Compound; Space group; Case; Functional; Remark; Result; measured
cubic ordered Mg₀.₂₅Zn₀.₇₅O; P-43m; [001] axis strained by -4.5%, remaining dimensions unchanged; rigid-ion Morse (force field); -; "E_strained − E_unstrained 12.48 meV/atom; axial stress under uniaxial loading (tensile positive) -7.667 GPa"; -
monoclinic In₂O₇Si₂; C2/m; -; vdW-DF-cx; -; minimum optical phonon frequency ω_min at the Γ point (imaginary modes negative) 91.00 1/cm; -
monoclinic Br₃H₃Hf₃STe₂; Cm; -; rVV10; -; K0 39 GPa; -
hexagonal Au₂Nb; P6/mmm; under 8 GPa; PBEsol+DMFT; -; "max. long-lived d moment (PM state) 0.105 Bohr magnetons; highest instantaneous on-site magnetic moment of the d electrons 1.761 Bohr magnetons; mass enhancement factor 1.105"; -
monoclinic AgAuS₂; C2/m; -; GGA-PBEsol; -; DOS near EF (about ±0.2 eV) 0.137 states/eV per atom; -
orthorhombic CdGeO₄Sn; Pmc2₁; -; r2SCAN+rVV10; -; orientationally averaged effective hole mass (harmonic average) 0.836 m₀; -
RbSc2Cl7; Cmmm; -; r2SCAN+D3(BJ); -; volume per atom 26.0 A^3/atom; -
tetragonal ordered In₀.₅Al₀.₅P; P-4m2; -; HSE; -; theoretical minimum direct band gap 2.130 eV; In0.5Al0.5P (alloy, F-43m): smallest direct gap = 2.61 eV (film, 6e+17 carriers per cm³, p-type cladding layer in laser structure, photoreflectance)
trigonal C₃Ta₃VW₂; P3m1; -; r²SCAN; -; "ρab (phonon-limited, 300 K) 23.49 μΩ·cm; c-axis resistivity due to electron-phonon scattering at 300 K 24.91 μΩ·cm; EPC constant λ 0.385; electron mean free path at 300 K 6.781 nm"; -
HfScTa2Ga2; Imma; -; GGA-PBEsol; -; "DOS near EF (about ±0.4 eV) 0.775 states/eV per atom; maximum phonon frequency at Γ (simulation cell) 237.5 1/cm"; -
MgVN2; R-3m; -; PET-OMAD-S (machine-learned potential); -; "elastic constant C44 142.0 GPa; isotropic Poisson ratio (VRH) 0.219; longitudinal wave speed cL in a polycrystal 9.741 km/s; speed of sound (shear waves, polycrystal) 5.840 km/s; ΘD (elastic) 924.3 K"; -
cubic Cu₂GeZr; Fm-3m; -; PET-OMAD-S (machine-learned potential); -; minimum optical phonon frequency ω_min at the Γ point (imaginary modes negative) 132.0 1/cm; -
orthorhombic ordered GeS₀.₂₅Se₀.₅Te₀.₂₅; Cmmm; -; r²SCAN; without LO-TO splitting; ω_max(Γ) 181 1/cm; -
CdMgSSe; Cm; -; GGA-PBEsol; without LO-TO splitting; ω_max(Γ) 325 1/cm; -
layered LiNbO₂; -; -1% uniaxial deformation along [11-20]; GW (G₀W₀@HSE06); -; theoretical minimum direct band gap 2.649 eV; -
orthorhombic O₄Sr₃Zn; Cmmm; -; rigid-ion Morse (force field); "doubtful: it relaxed to a cell whose proportions differ from the given one's by over 8%; without LO-TO splitting"; ω_max(Γ) 554 1/cm; -
Si2Te; Cmcm; at 2 GPa; vdW-DF-C09; -; volume per atom 24.5 A^3/atom; -
monoclinic Ge₂O₇SrZr; C2; -; rigid-ion Morse (force field); without LO-TO splitting; ω_max(Γ) 941 1/cm; -
Li2SnGeSe2S2; Fmm2; -; GGA-PBEsol; -; theoretical E_gap 1.39 eV; -
BaMnSO; P21/m; on the lattice of BaCoSO; PET-OMat-S (machine-learned potential); -; maximum phonon frequency at Γ (simulation cell) 599.9 1/cm; -
orthorhombic ordered TiGa₀.₅Al₁.₅; Cmmm; -; PET-OMat-S (machine-learned potential); -; "isotropic shear modulus μ (Hill approximation) 70.85 GPa; modulus of elasticity (Hill average) 172.9 GPa; isotropic Poisson ratio (VRH) 0.220; longitudinal wave speed cL in a polycrystal 6.779 km/s; speed of sound (shear waves, polycrystal) 4.062 km/s; ΘD (elastic) 532.3 K"; -
tetragonal AlBO₄Zn; I-4; under 12 GPa; GGA-PBEsol; -; volume per atom 9.4 A^3/atom; -
tetragonal AsNaO₄Zn; I-4; +1% uniaxial deformation along [100]; GGA-PBEsol; -; static dielectric constant ε0 7.3; -
rhombohedral BaO₉Sr₂Tl₄; R32; -; GGA-PBEsol; -; minimum optical phonon frequency ω_min at the Γ point (imaginary modes negative) -28.55 1/cm; -